When Zr2ZnSb3 in P-4m2 is calculated with r²SCAN+rVV10, the average volume per atom is 22 A^3/atom.